{"formula": "InBaSr₂", "sg": "No. 99", "xc": "DFT (r2SCAN)", "lowest zone-centre optic mode frequency (negative when imaginary) [cm^-1]": 49.95}
{"formula": "C40 VSi₂", "xc": "DFT (LDA)", "electronic DOS in a window of about ±0.2 eV centered on the Fermi energy [states/eV per atom]": 0.583}
{"formula": "NaO", "sg": "No. 136", "xc": "mTASK", "median energy of optical transitions [eV]": 13.24}
{"formula": "Ag₂La₂O₅", "sg": "No. 12", "case": "under 4 GPa pressure", "xc": "DFT-PBEsol", "mean atomic volume [A^3/atom]": 14}